{"formula": "one B atom on free-standing monolayer h-BN with a divacancy", "xc": "rev-vdW-DF2 on r2SCAN+rVV10 geometries", "remark": "barely checked against measurements", "E_bind at the global-minimum site (free-atom reference, bound states positive) [eV]": 9.81, "energy relative to an adatom on the pristine sheet (at its deepest site) [eV]": -9.15}
{"formula": "one Pt atom on free-standing monolayer 1H-WSe2 with one Se vacancy in the upper face", "xc": "HSE06+rVV10 on r2SCAN+rVV10 geometries", "remark": "the same calculation in r2SCAN+rVV10 missed its lab check", "E_sheet + E_free atom − E_sheet+atom at the most stable site [eV]": 5.95, "transition-state energy for penetration relative to the free atom [eV]": -0.84, "energy at the most stable site relative to an adatom on the pristine sheet [eV]": -3.37, "saddle-point energy for permeation through the sheet, relative to an adatom on the pristine sheet [eV]": 1.74}
{"formula": "single Na atom on freestanding monolayer 1H-MoS2 with one Mo and three adjacent S atoms removed from the upper face", "xc": "rev-vdW-DF2 on r2SCAN+rVV10 geometries", "remark": "the same calculation in r2SCAN+rVV10 missed its lab check", "E_sheet + E_free atom − E_sheet+atom at the most stable site [eV]": 2.27, "transition-state energy for penetration relative to the free atom [eV]": -0.58, "energy at the most stable site relative to an adatom on the pristine sheet [eV]": -1.08, "saddle-point energy for permeation through the sheet, relative to an adatom on the pristine sheet [eV]": 0.61}
{"formula": "single Zr atom on freestanding pristine hexagonal bilayer SiO2", "xc": "RPBE on r2SCAN+rVV10 geometries", "remark": "the same calculation in r2SCAN+rVV10 missed its lab check", "E_sheet + E_free atom − E_sheet+atom at the most stable site [eV]": 1.54, "transition-state energy for penetration relative to the free atom [eV]": 1.32}
{"formula": "one Cu atom on free-standing monolayer 1H-WSe2 with two neighbouring empty Se columns", "xc": "RPBE on r2SCAN+rVV10 geometries", "remark": "the same calculation in r2SCAN+rVV10 missed its lab check", "E_sheet + E_free atom − E_sheet+atom at the most stable site [eV]": 2.32, "transition-state energy for penetration relative to the free atom [eV]": -0.77, "energy at the most stable site relative to an adatom on the pristine sheet [eV]": -1.88, "saddle-point energy for permeation through the sheet, relative to an adatom on the pristine sheet [eV]": -0.32}
{"formula": "single ruthenium atom on free-standing graphene with a C monovacancy under a 2% biaxial tensile strain", "xc": "HSE06+rVV10 on r2SCAN+rVV10 geometries", "remark": "the same calculation in r2SCAN+rVV10 missed its lab check", "E_sheet + E_free atom − E_sheet+atom at the most stable site [eV]": 8.90, "transition-state energy for penetration relative to the free atom [eV]": -5.81, "energy at the most stable site relative to an adatom on the pristine sheet [eV]": -7.29, "saddle-point energy for permeation through the sheet, relative to an adatom on the pristine sheet [eV]": -4.20}
{"formula": "one Li atom on free-standing monolayer 1H-WSe2 with one Se vacancy in the upper face", "xc": "rev-vdW-DF2 on r2SCAN+rVV10 geometries", "remark": "the same calculation in r2SCAN+rVV10 missed its lab check", "E_sheet + E_free atom − E_sheet+atom at the most stable site [eV]": 2.15, "energy at the most stable site relative to an adatom on the pristine sheet [eV]": -1.12}
{"formula": "one magnesium atom on an unsupported 1T-PtSe2 monolayer with two selenium vacancies, one on each side, at the closest possible distance", "xc": "rev-vdW-DF2 on r2SCAN+rVV10 geometries", "remark": "the same calculation in r2SCAN+rVV10 missed its lab check", "E_sheet + E_free atom − E_sheet+atom at the most stable site [eV]": 2.66, "transition-state energy for penetration relative to the free atom [eV]": -1.61, "energy at the most stable site relative to an adatom on the pristine sheet [eV]": -1.95, "saddle-point energy for permeation through the sheet, relative to an adatom on the pristine sheet [eV]": -0.90}
{"formula": "one tungsten atom on an unsupported 1T-phase HfS2 monolayer with one sulfur vacancy on the upper side", "xc": "HSE06+rVV10 on r2SCAN+rVV10 geometries", "remark": "the same calculation in r2SCAN+rVV10 missed its lab check", "E_sheet + E_free atom − E_sheet+atom at the most stable site [eV]": 4.88, "transition-state energy for penetration relative to the free atom [eV]": -2.48, "energy at the most stable site relative to an adatom on the pristine sheet [eV]": -0.57, "saddle-point energy for permeation through the sheet, relative to an adatom on the pristine sheet [eV]": 1.83}
{"formula": "one V atom adsorbed on freestanding graphene with an SW defect", "xc": "HSE06+rVV10 on r2SCAN+rVV10 geometries", "remark": "the same calculation in r2SCAN+rVV10 missed its lab check", "E_sheet + E_free atom − E_sheet+atom at the most stable site [eV]": 1.99, "transition-state energy for penetration relative to the free atom [eV]": 1.55, "energy at the most stable site relative to an adatom on the pristine sheet [eV]": -1.23, "saddle-point energy for permeation through the sheet, relative to an adatom on the pristine sheet [eV]": 2.31}
{"formula": "Cu", "sg": "Fm-3m, No. 225", "case": "interstitial B paired with interstitial O, supercell of 108 sites, d(B–O) = 4.26 Å, no host neighbors in common, CN(B–Cu) = 6, CN(O–Cu) = 6", "xc": "PBEsol on rescaled r2SCAN geometries", "remark": "not checked against measurements; the lone B has another site of nearly the same energy; may not be converged with the k-mesh", "binding energy of the complex (positive if association is favoured) [eV]": 0.053}
{"formula": "single Co atom on freestanding 1H-phase WS2 monolayer with two S vacancies on opposite faces at nearest sites", "xc": "RPBE on r2SCAN+rVV10 geometries", "remark": "the same calculation in r2SCAN+rVV10 missed its lab check", "E_sheet + E_free atom − E_sheet+atom at the most stable site [eV]": 2.81, "transition-state energy for penetration relative to the free atom [eV]": -0.01, "energy at the most stable site relative to an adatom on the pristine sheet [eV]": -1.10, "saddle-point energy for permeation through the sheet, relative to an adatom on the pristine sheet [eV]": 1.69}
{"formula": "single Cu atom on freestanding pristine monolayer 1T-HfSe2", "xc": "HSE06+rVV10 on r2SCAN+rVV10 geometries", "remark": "the same calculation in r2SCAN+rVV10 missed its lab check", "E_sheet + E_free atom − E_sheet+atom at the most stable site [eV]": 2.43}
{"formula": "one Ti atom on free-standing graphene with a six-atom hole (one ring) whose 6 rim atoms each carry one F", "xc": "HSE06+rVV10 on r2SCAN+rVV10 geometries", "remark": "the same calculation in r2SCAN+rVV10 missed its lab check; a lower state that displaces an atom of the sheet isn't counted", "E_sheet + E_free atom − E_sheet+atom at the most stable site [eV]": 1.64, "energy at the most stable site relative to an adatom on the pristine sheet [eV]": -0.30}
{"formula": "Mo", "sg": "Im-3m, No. 229", "case": "pair of substitutional titanium (replacing molybdenum) and interstitial nitrogen atoms, supercell of 108 sites, pair distance 2.15 Å, 4 shared host neighbours, N with 5 neighbouring Mo", "xc": "r2SCAN meta-GGA", "remark": "not checked against measurements; the interaction reaches far, so further shells and periodic images may matter", "binding energy of the complex (positive if association is favoured) [eV]": 0.452}
{"formula": "one Y atom on free-standing monolayer 1H-MoS2 with two neighbouring S vacancies in the upper face", "xc": "HSE06+rVV10 on r2SCAN+rVV10 geometries", "remark": "the same calculation in r2SCAN+rVV10 missed its lab check; a site away from the opening is lower", "E_sheet + E_free atom − E_sheet+atom at the most stable site [eV]": 6.39, "energy at the most stable site relative to an adatom on the pristine sheet [eV]": -3.80}